Crystal & Symmetry & Case & Theory & Lowest Γ-point phonon frequency excluding acoustic modes (imaginary reported as negative) [1/cm] \\
\hline
WC-type molybdenum mononitride & - & applied [11-20]–[0001] shear of +1.2% & HSE & 503.1 \\
Zr$_{2}$S$_{2}$SeTe & P3m1 & in the Pt$_{2}$S$_{2}$SeTe lattice & r2SCAN+rVV10 & 63.63 \\
RbScO2 & P63/mmc & - & rev-vdW-DF2 & 70.76 \\
ThCdNAs & R-3m & -1.5% [11-20] uniaxial strain & HSE & 64.49 \\
Y$_{3}$GaSe$_{2}$ & Immm & ε$_{biax}$ = +1% in the (001) plane & r²SCAN & 94.96 \\
FeCo2PdN & P4/mmm & +2.25% shear strain between [110] and [001] & MACE-MPA-0 (machine-learned potential) & 84.94 \\
MgHgSn2As3P & P1 & +2.25% biaxial strain in the (001) plane, other dimensions held & PET-OMat-S (machine-learned potential) & 39.21 \\
MgHgZn$_{2}$Te$_{4}$ & P3m1 & - & MACE-MPA-0+D3(BJ) (machine-learned potential) & 24.67 \\
LiSc$_{2}$TaO$_{6}$ & R3 & ε$_{biax}$ = +2.25% in the (0001) plane & GGA-PBEsol & 151.7 \\
CGe$_{5}$Si$_{2}$ & Pmm2 & - & r²SCAN & 79.84 \\
AuCuSb2Se4 & I-4 & - & GGA-PBEsol & -59.46 \\
TlAlPAs & P-4m2 & - & r²SCAN & 37.68 \\
LaRhNiP$_{2}$ & I-4m2 & - & HSE & 88.47 \\
nickel monoboride & P6$_{3}$/mmc & - & DFT-LDA & 226.5 \\
InPO2 & R-3m & - & HSE & -354.3 \\
BaAg2AlS4 & I222 & - & GGA-PBEsol & 46.71 \\